Relaxed structures from a DFT study of interstitial Be at the 30° Shockley partial in Si (Fd-3m)

They can include metastable forms and reference structures, such as a clean host or a free molecule. Learned potentials proposed many of the starting structures, and made any amorphous part.

The defect in the perfect supercell (BeSi576), relaxed in r2SCAN:
577
Lattice="20.0042 -18.8602 0 20.0042 18.8602 0 0 0 15.3993" pbc="T T T"
Si 20.005 -16.502 0
Si 22.227 -15.717 0
Si 15.559 -13.36 0
Si 22.227 -13.359 0
Si 17.782 -12.574 0
Si 24.45 -12.573 0.001
Si 11.113 -10.216 0
Si 17.782 -10.217 0
Si 24.45 -10.216 0.001
Si 13.336 -9.431 0
Si 20.005 -9.431 0
Si 26.673 -9.43 0
Si 13.336 -7.073 0
Si 20.004 -7.073 0
Si 26.671 -7.072 0
Si 8.891 -6.287 0
Si 15.559 -6.288 0
Si 22.226 -6.287 0.001
Si 28.894 -6.285 0.003
Si 8.892 -3.93 0.001
Si 15.558 -3.93 0
Si 22.225 -3.929 0.001
Si 28.878 -3.929 0.007
Si 35.567 -3.929 0.005
Si 4.45 -3.143 0.002
Si 11.114 -3.144 0.001
Si 17.78 -3.144 0
Si 24.447 -3.143 0.001
Si 31.087 -3.122 0.042
Si 4.447 -0.786 0.001
Si 11.114 -0.787 0.001
Si 17.781 -0.787 0
Si 24.448 -0.785 0.001
Si 31.112 -0.77 0.006
Si 37.786 -0.786 0
Si 0.001 0.001 0.001
Si 6.669 0 0.001
Si 13.336 -0.002 0.001
Si 20.003 0 0
Si 26.67 0.001 0.001
Si 33.338 0 0.002
Si 6.669 2.357 0.001
Si 13.336 2.356 0.001
Si 20.003 2.357 0
Si 26.67 2.359 0
Si 33.339 2.358 0
Si 8.891 3.143 0.001
Si 15.56 3.138 0.003
Si 22.225 3.144 0
Si 28.893 3.145 0
Si 35.563 3.142 0
Si 8.891 5.5 0.001
Si 15.56 5.495 0.003
Si 22.226 5.501 0
Si 28.894 5.502 0
Si 11.113 6.285 0.001
Si 17.781 6.285 0
Si 24.448 6.287 0
Si 31.117 6.287 0
Si 11.113 8.643 0.001
Si 17.78 8.644 0.001
Si 24.449 8.645 0
Si 13.335 9.427 0
Si 20.003 9.431 0
Si 26.671 9.431 0
Si 13.337 11.783 0.006
Si 20.004 11.789 0
Si 26.672 11.788 0
Si 15.559 12.573 0.002
Si 22.227 12.574 0
Si 22.232 14.932 0.003
Si 17.783 15.718 -0.001
Si 18.893 -15.717 1.925
Si 18.893 -13.36 1.925
Si 25.561 -13.359 1.925
Si 14.447 -12.574 1.925
Si 21.116 -12.574 1.925
Si 14.447 -10.217 1.925
Si 21.116 -10.216 1.925
Si 27.784 -10.216 1.926
Si 10.002 -9.43 1.925
Si 16.67 -9.431 1.925
Si 23.338 -9.43 1.926
Si 10.002 -7.073 1.925
Si 16.67 -7.073 1.925
Si 23.337 -7.073 1.926
Si 30.005 -7.072 1.925
Si 12.225 -6.288 1.925
Si 18.892 -6.288 1.925
Si 25.559 -6.286 1.926
Si 32.225 -6.285 1.925
Si 5.56 -3.929 1.927
Si 12.226 -3.93 1.925
Si 18.891 -3.931 1.925
Si 25.553 -3.929 1.928
Si 32.229 -3.93 1.935
Si 7.782 -3.144 1.926
Si 14.448 -3.145 1.925
Si 21.113 -3.144 1.925
Si 27.774 -3.142 1.929
Si 34.449 -3.141 1.925
Si 1.112 -0.785 1.925
Si 7.78 -0.786 1.926
Si 14.448 -0.787 1.926
Si 21.114 -0.786 1.925
Si 27.78 -0.784 1.926
Si 34.451 -0.785 1.924
Si 3.335 0 1.925
Si 10.003 -0.001 1.926
Si 16.671 -0.003 1.926
Si 23.336 0.001 1.925
Si 30.001 0.007 1.929
Si 36.674 0 1.924
Si 3.335 2.357 1.925
Si 10.003 2.357 1.926
Si 16.671 2.354 1.927
Si 23.337 2.358 1.925
Si 30.003 2.364 1.927
Si 36.674 2.357 1.925
Si 5.557 3.143 1.926
Si 12.225 3.142 1.926
Si 18.892 3.142 1.926
Si 25.559 3.145 1.925
Si 32.228 3.144 1.925
Si 12.225 5.5 1.926
Si 18.892 5.5 1.925
Si 25.56 5.502 1.925
Si 32.228 5.501 1.925
Si 7.78 6.286 1.926
Si 14.447 6.285 1.926
Si 21.114 6.287 1.925
Si 27.782 6.289 1.924
Si 14.447 8.643 1.925
Si 21.115 8.645 1.925
Si 27.782 8.646 1.924
Si 10.002 9.43 1.925
Si 16.669 9.43 1.925
Si 23.337 9.431 1.925
Si 16.671 11.787 1.927
Si 23.338 11.788 1.925
Si 18.892 12.574 1.924
Si 25.561 12.574 1.926
Si 18.893 14.931 1.925
Si 21.116 15.718 1.925
Si 20.005 -16.503 3.85
Si 15.559 -13.36 3.85
Si 8.891 -6.287 3.85
Si 28.892 -6.286 3.85
Si 28.891 -3.929 3.85
Si 35.561 -3.929 3.85
Si 4.447 -3.143 3.85
Si 31.113 -3.14 3.849
Si 24.446 -0.785 3.85
Si 31.116 -0.783 3.85
Si 37.786 -0.785 3.85
Si 0 0 3.85
Si 26.668 0.002 3.85
Si 33.338 0.002 3.85
Si 26.67 2.36 3.85
Si 33.339 2.359 3.85
Si 22.225 3.144 3.85
Si 35.563 3.143 3.85
Si 28.89 3.151 3.85
Si 22.226 5.501 3.85
Si 28.892 5.506 3.85
Si 17.781 6.286 3.85
Si 24.448 6.288 3.85
Si 31.116 6.288 3.85
Si 17.781 8.644 3.85
Si 24.449 8.645 3.85
Si 13.335 9.43 3.85
Si 20.003 9.431 3.85
Si 26.671 9.431 3.85
Si 13.335 11.789 3.85
Si 20.004 11.788 3.85
Si 15.557 12.575 3.85
Si 22.227 12.574 3.85
Si 22.228 14.931 3.85
Si 17.781 15.718 3.85
Si 22.228 -15.717 3.85
Si 22.227 -13.359 3.85
Si 17.781 -12.574 3.85
Si 24.45 -12.574 3.85
Si 11.113 -10.216 3.85
Si 17.782 -10.217 3.85
Si 24.45 -10.216 3.85
Si 13.336 -9.431 3.85
Si 20.004 -9.431 3.85
Si 26.672 -9.43 3.85
Si 13.336 -7.073 3.85
Si 20.003 -7.073 3.85
Si 26.671 -7.072 3.85
Si 15.559 -6.288 3.85
Si 22.225 -6.287 3.85
Si 8.893 -3.93 3.85
Si 15.559 -3.931 3.85
Si 22.221 -3.929 3.85
Si 11.115 -3.144 3.85
Si 17.781 -3.146 3.85
Si 24.44 -3.142 3.85
Si 4.446 -0.786 3.85
Si 11.114 -0.787 3.85
Si 17.782 -0.789 3.85
Si 6.669 0 3.85
Si 13.337 -0.001 3.85
Si 20.003 -0.001 3.85
Si 6.668 2.357 3.85
Si 13.337 2.356 3.85
Si 20.003 2.357 3.85
Si 8.891 3.142 3.85
Si 15.559 3.142 3.85
Si 8.891 5.5 3.85
Si 15.559 5.499 3.85
Si 11.113 6.286 3.85
Si 11.113 8.644 3.85
Si 26.673 11.788 3.85
Si 18.893 -15.717 5.775
Si 18.893 -13.36 5.775
Si 25.561 -13.36 5.775
Si 14.447 -12.574 5.775
Si 21.116 -12.574 5.775
Si 14.447 -10.217 5.775
Si 21.116 -10.216 5.775
Si 27.784 -10.216 5.775
Si 10.001 -9.43 5.775
Si 16.67 -9.431 5.775
Si 23.338 -9.43 5.775
Si 10.002 -7.073 5.775
Si 16.67 -7.073 5.775
Si 23.337 -7.072 5.775
Si 30.005 -7.072 5.775
Si 12.225 -6.288 5.775
Si 18.892 -6.288 5.776
Si 25.56 -6.286 5.775
Si 32.225 -6.285 5.774
Si 5.56 -3.929 5.774
Si 12.225 -3.93 5.775
Si 18.891 -3.931 5.776
Si 25.554 -3.929 5.772
Si 32.229 -3.929 5.763
Si 7.782 -3.144 5.774
Si 14.448 -3.145 5.775
Si 21.113 -3.144 5.776
Si 27.775 -3.142 5.77
Si 34.449 -3.141 5.774
Si 1.112 -0.785 5.775
Si 7.78 -0.786 5.775
Si 14.448 -0.787 5.775
Si 21.114 -0.787 5.775
Si 27.78 -0.784 5.774
Si 34.451 -0.785 5.775
Si 3.335 0 5.775
Si 10.003 -0.001 5.775
Si 16.671 -0.003 5.775
Si 23.336 0.001 5.775
Si 30.001 0.008 5.77
Si 36.674 0 5.775
Si 3.335 2.358 5.775
Si 10.003 2.357 5.775
Si 16.671 2.354 5.774
Si 23.337 2.358 5.775
Si 30.003 2.364 5.772
Si 36.674 2.358 5.774
Si 5.557 3.143 5.775
Si 12.225 3.142 5.775
Si 18.892 3.143 5.775
Si 25.559 3.145 5.775
Si 32.228 3.144 5.774
Si 12.225 5.5 5.775
Si 18.892 5.501 5.775
Si 25.56 5.502 5.775
Si 32.228 5.501 5.775
Si 7.78 6.286 5.775
Si 14.447 6.285 5.775
Si 21.115 6.287 5.775
Si 27.782 6.289 5.775
Si 14.447 8.644 5.775
Si 21.115 8.645 5.775
Si 27.782 8.646 5.775
Si 10.002 9.43 5.775
Si 16.669 9.43 5.775
Si 23.337 9.431 5.775
Si 16.671 11.787 5.773
Si 23.338 11.788 5.775
Si 18.892 12.575 5.775
Si 25.561 12.574 5.775
Si 18.893 14.931 5.774
Si 21.117 15.718 5.774
Si 20.005 -16.502 7.7
Si 22.228 -15.717 7.7
Si 15.559 -13.36 7.7
Si 22.227 -13.359 7.7
Si 17.782 -12.574 7.7
Si 24.45 -12.573 7.7
Si 11.113 -10.216 7.7
Si 17.782 -10.217 7.7
Si 24.45 -10.216 7.7
Si 13.336 -9.431 7.7
Si 20.005 -9.431 7.7
Si 26.673 -9.43 7.7
Si 13.336 -7.073 7.7
Si 20.004 -7.073 7.7
Si 26.671 -7.072 7.7
Si 8.891 -6.287 7.7
Si 15.559 -6.288 7.7
Si 22.227 -6.287 7.7
Si 28.894 -6.285 7.698
Si 8.891 -3.93 7.7
Si 15.558 -3.93 7.701
Si 22.225 -3.929 7.7
Si 28.878 -3.929 7.693
Si 35.567 -3.93 7.693
Si 4.45 -3.143 7.698
Si 11.114 -3.144 7.7
Si 17.781 -3.145 7.701
Si 24.447 -3.142 7.699
Si 31.087 -3.121 7.655
Si 4.446 -0.786 7.699
Si 11.114 -0.787 7.7
Si 17.781 -0.787 7.7
Si 24.448 -0.785 7.699
Si 31.112 -0.77 7.693
Si 37.786 -0.786 7.699
Si 0.001 0.001 7.699
Si 6.669 0 7.7
Si 13.336 -0.002 7.7
Si 20.003 0 7.7
Si 26.67 0.001 7.699
Si 33.338 0 7.697
Si 6.669 2.357 7.7
Si 13.336 2.356 7.7
Si 20.003 2.357 7.7
Si 26.671 2.359 7.699
Si 33.339 2.358 7.7
Si 8.891 3.143 7.7
Si 15.56 3.138 7.698
Si 22.225 3.144 7.7
Si 28.893 3.145 7.699
Si 35.563 3.143 7.7
Si 8.891 5.5 7.7
Si 15.56 5.495 7.697
Si 22.226 5.501 7.7
Si 28.893 5.502 7.7
Si 11.113 6.285 7.7
Si 17.781 6.286 7.7
Si 24.448 6.287 7.7
Si 31.117 6.287 7.7
Si 11.114 8.644 7.7
Si 17.78 8.644 7.699
Si 24.449 8.645 7.7
Si 13.335 9.428 7.701
Si 20.003 9.43 7.7
Si 26.671 9.431 7.7
Si 13.337 11.784 7.693
Si 20.004 11.788 7.699
Si 26.672 11.788 7.7
Si 15.559 12.573 7.698
Si 22.228 12.574 7.7
Si 22.233 14.931 7.697
Si 17.784 15.719 7.7
Si 18.894 -15.717 9.625
Si 18.894 -13.36 9.625
Si 25.562 -13.359 9.625
Si 14.447 -12.574 9.625
Si 21.116 -12.573 9.625
Si 14.447 -10.217 9.625
Si 21.116 -10.216 9.625
Si 27.784 -10.216 9.626
Si 10.001 -9.43 9.625
Si 16.67 -9.431 9.625
Si 23.339 -9.43 9.625
Si 10.002 -7.073 9.625
Si 16.67 -7.073 9.625
Si 23.338 -7.072 9.625
Si 30 -7.076 9.623
Si 12.225 -6.287 9.625
Si 18.893 -6.288 9.625
Si 25.561 -6.286 9.625
Si 32.225 -6.291 9.619
Si 5.557 -3.929 9.624
Si 12.225 -3.93 9.625
Si 18.892 -3.93 9.625
Si 25.56 -3.929 9.624
Si 32.213 -3.918 9.599
Si 7.78 -3.144 9.625
Si 14.447 -3.144 9.625
Si 21.115 -3.144 9.625
Si 27.781 -3.141 9.623
Si 34.455 -3.138 9.619
Si 1.113 -0.785 9.624
Si 7.779 -0.787 9.625
Si 14.447 -0.787 9.625
Si 21.115 -0.786 9.625
Si 27.782 -0.785 9.624
Si 34.453 -0.778 9.623
Si 3.336 0.001 9.624
Si 10.002 -0.001 9.625
Si 16.67 -0.002 9.625
Si 23.337 0 9.625
Si 30.003 0.002 9.623
Si 36.677 0 9.624
Si 3.335 2.358 9.625
Si 10.002 2.356 9.625
Si 16.67 2.356 9.625
Si 23.337 2.358 9.624
Si 30.005 2.359 9.624
Si 36.675 2.357 9.625
Si 5.557 3.143 9.625
Si 12.225 3.141 9.624
Si 18.892 3.143 9.625
Si 25.56 3.144 9.624
Si 32.228 3.143 9.624
Si 12.224 5.498 9.624
Si 18.892 5.5 9.625
Si 25.56 5.501 9.625
Si 32.228 5.501 9.624
Si 7.78 6.286 9.625
Si 14.449 6.278 9.622
Si 21.115 6.287 9.625
Si 27.782 6.287 9.625
Si 14.453 8.63 9.615
Si 21.115 8.644 9.625
Si 27.783 8.645 9.625
Si 10.004 9.428 9.625
Si 16.669 9.428 9.626
Si 23.337 9.431 9.625
Si 16.675 11.784 9.619
Si 23.338 11.788 9.625
Si 18.895 12.574 9.625
Si 25.561 12.574 9.625
Si 18.908 14.93 9.614
Si 21.124 15.718 9.622
Si 20.008 -16.498 11.55
Si 15.559 -13.36 11.549
Si 22.229 -13.357 11.55
Si 17.782 -12.574 11.55
Si 24.451 -12.572 11.55
Si 11.113 -10.216 11.55
Si 17.782 -10.217 11.55
Si 13.336 -9.431 11.55
Si 13.336 -7.073 11.55
Si 20.005 -7.073 11.55
Si 26.67 -7.072 11.55
Si 8.891 -6.287 11.55
Si 15.559 -6.288 11.55
Si 22.227 -6.287 11.55
Si 28.893 -6.287 11.55
Be 33.346 -4.717 11.547
Si 8.891 -3.93 11.55
Si 15.559 -3.93 11.55
Si 22.226 -3.929 11.55
Si 28.885 -3.929 11.55
Si 35.597 -3.917 11.549
Si 4.447 -3.144 11.55
Si 11.113 -3.144 11.55
Si 24.449 -3.143 11.55
Si 31.108 -3.137 11.549
Si 4.445 -0.787 11.55
Si 17.781 -0.787 11.55
Si 24.448 -0.785 11.55
Si 31.114 -0.777 11.549
Si 37.795 -0.771 11.549
Si 0.007 0.005 11.549
Si 20.004 0 11.55
Si 26.671 0.001 11.55
Si 33.339 0.003 11.549
Si 6.667 2.355 11.55
Si 20.003 2.357 11.55
Si 26.671 2.358 11.549
Si 33.34 2.36 11.549
Si 15.559 3.141 11.55
Si 22.226 3.143 11.55
Si 28.893 3.144 11.549
Si 35.563 3.142 11.549
Si 15.559 5.498 11.55
Si 22.226 5.501 11.549
Si 28.894 5.501 11.549
Si 11.111 6.278 11.55
Si 17.781 6.285 11.55
Si 24.448 6.287 11.549
Si 31.117 6.286 11.55
Si 11.103 8.631 11.55
Si 17.781 8.644 11.549
Si 24.449 8.645 11.549
Si 20.003 9.43 11.549
Si 26.672 9.431 11.549
Si 13.335 11.753 11.55
Si 20.004 11.788 11.549
Si 26.672 11.788 11.549
Si 15.565 12.569 11.55
Si 22.228 12.574 11.549
Si 22.229 14.931 11.549
Si 17.841 15.737 11.549
Si 22.23 -15.714 11.55
Si 24.451 -10.215 11.55
Si 20.005 -9.431 11.55
Si 26.674 -9.429 11.55
Si 17.781 -3.144 11.55
Si 11.113 -0.787 11.55
Si 6.668 -0.002 11.55
Si 13.336 -0.001 11.55
Si 13.336 2.356 11.55
Si 8.889 3.139 11.55
Si 8.888 5.495 11.55
Si 13.337 9.368 11.55
Si 18.894 -15.717 13.475
Si 18.893 -13.359 13.475
Si 25.562 -13.36 13.475
Si 14.447 -12.574 13.475
Si 21.116 -12.573 13.475
Si 14.447 -10.217 13.475
Si 21.116 -10.216 13.475
Si 27.784 -10.216 13.474
Si 10.001 -9.43 13.475
Si 16.67 -9.431 13.475
Si 23.339 -9.43 13.475
Si 10.002 -7.073 13.475
Si 16.67 -7.073 13.475
Si 23.338 -7.072 13.475
Si 29.999 -7.076 13.476
Si 12.225 -6.287 13.475
Si 18.893 -6.287 13.475
Si 25.561 -6.286 13.475
Si 32.225 -6.292 13.48
Si 5.558 -3.929 13.475
Si 12.225 -3.93 13.475
Si 18.892 -3.93 13.475
Si 25.559 -3.929 13.475
Si 32.214 -3.919 13.497
Si 7.78 -3.144 13.475
Si 14.447 -3.144 13.475
Si 21.115 -3.144 13.475
Si 27.781 -3.141 13.476
Si 34.455 -3.138 13.479
Si 1.113 -0.785 13.475
Si 7.779 -0.787 13.475
Si 14.447 -0.787 13.475
Si 21.115 -0.786 13.475
Si 27.782 -0.785 13.475
Si 34.453 -0.778 13.476
Si 3.335 0.001 13.475
Si 10.002 -0.001 13.475
Si 16.67 -0.002 13.475
Si 23.337 0 13.475
Si 30.003 0.001 13.476
Si 36.677 0 13.474
Si 3.335 2.358 13.475
Si 10.002 2.356 13.475
Si 16.67 2.356 13.475
Si 23.337 2.358 13.475
Si 30.005 2.359 13.475
Si 36.675 2.357 13.473
Si 5.558 3.143 13.475
Si 12.225 3.141 13.475
Si 18.892 3.143 13.475
Si 25.559 3.144 13.474
Si 32.228 3.143 13.475
Si 12.224 5.498 13.476
Si 18.892 5.5 13.475
Si 25.56 5.501 13.474
Si 32.228 5.501 13.475
Si 7.78 6.286 13.475
Si 14.449 6.277 13.478
Si 21.114 6.287 13.474
Si 27.782 6.287 13.474
Si 14.453 8.63 13.485
Si 21.115 8.644 13.474
Si 27.783 8.645 13.474
Si 10.003 9.428 13.475
Si 16.669 9.427 13.473
Si 23.337 9.431 13.474
Si 16.675 11.784 13.48
Si 23.338 11.788 13.474
Si 18.895 12.575 13.473
Si 25.561 12.574 13.475
Si 18.908 14.93 13.484
Si 21.124 15.718 13.477
